According to r2SCAN meta-GGA, Y2Ti3MoO12 [#14] has a formation energy of -3.28 eV per atom.
At the HSE06 hybrid DFT level, LaIn3O6 [#148] shows a formation energy of -2.06 eV per atom.
At the r2SCAN meta-GGA level, NdPdTl [#189] shows a formation energy of -0.72 eV per atom.
At the r2SCAN+rVV10 level, NaHfS2 [#166] shows a formation energy of -1.69 eV per atom.
According to r2SCAN meta-GGA, LiCdInS2 [#160] has a formation energy of -0.91 eV per atom.
At the optB86b-vdW level, AgMgInCl6 [P312] shows a formation energy of -1.40 eV per atom.
According to r2SCAN meta-GGA, gallium oxide (Ga2O3) [#206] has a formation energy of -2.05 eV per atom. As measured, Ga2O3 (C2/m) has a formation enthalpy of -1083.3 kJ/mol (298 K).
According to r2SCAN meta-GGA, CaAs2O6 [#162] has a formation energy of -1.94 eV per atom.
According to r2SCAN meta-GGA, LaPt2BeSi [#107] has a formation energy of -0.96 eV per atom.
According to r2SCAN meta-GGA, Li5Zn4Ta7O24 [R3] has a formation energy of -2.68 eV per atom.
According to r2SCAN+rVV10, indium(I) iodide (InI) [#221] (spin-unpolarized) has a formation energy of -0.46 eV per atom. Experiment gives InI (Cmcm) a formation enthalpy of -116.3 kJ/mol (298 K).
At the r2SCAN meta-GGA level, lanthanum calcium oxyborate (Ca4LaO(BO3)3) [#8] shows a formation energy of -3.21 eV per atom.